ilmenite-type zinc metagermanate (space group R-3, no. 148) by HSE06 => mean electron mass 0.27 electron masses
RuAgF6 (space group R-3, no. 148) by HSE06 (remark: doubtful: the cell may not be fully relaxed) => mean electron mass 4.14 electron masses
SrCaCu4O4 (space group I-4m2, no. 119) by mBJ => mean electron mass 0.61 electron masses
tetragonal zirconium oxide, +0.75% shear deformation between [100] and [001] by PBEsol => mean electron mass 0.75 electron masses
Sr4Li4AsPBi2 (space group P-6m2) by optB88-vdW => mean electron mass 0.37 electron masses
InGa2Al4N7 (space group R3m) by r2SCAN-L => mean electron mass 0.30 electron masses
C10H10F6BrN2P (space group C2/m) by LDA => mean electron mass 3.32 electron masses
HgCN2 (mercuric cyanamide) (space group P2_1/c, no. 14) by rev-vdW-DF2 => mean electron mass 1.25 electron masses
C8H4Cl2N2 (space group C2/c, no. 15) by LDA => mean electron mass 3.80 electron masses
ordered Hg0.25Mg0.75S (space group R3m, no. 160) by GAM => mean electron mass 0.26 electron masses
CdTiO3 (cadmium titanium oxide) (space group Pnma, no. 62), under uniaxial strain of +1.6% in the [001] direction by optB88-vdW (remark: doubtful: the result may have an error that comes from the set-up or the analysis) => mean electron mass 0.76 electron masses
InSbSe3 (space group Cc, no. 9) by PBEsol => mean electron mass 0.53 electron masses